According to TASK on r²SCAN geometries, ZnTe (F-43m) with Al replacing 3.12% of the Zn atoms (5.6×10²⁰ cm⁻³) (regular array of uncharged dopant atoms, r2SCAN+rVV10-optimized cell of the undoped host, spin-orbit effects omitted) (remark: not checked against measurements; the sampled k-points may miss some valleys) has a Fermi energy measured from the bottom of the conduction band of 0.462 eV.